Computed values

We ran DFT-r2SCAN on CsCl-type KH (space group No. 221) (under biaxial strain of -2.4% in the (001) plane) and found that its mean in-plane normal stress in the tension-positive convention is -1.443 GPa.
We ran vdW-DF-cx on WSe₃ (space group No. 221) (under biaxial strain of +2.4% in the (001) plane, other dimensions fixed) and found that its mean in-plane normal stress in the tension-positive convention is 4.066 GPa.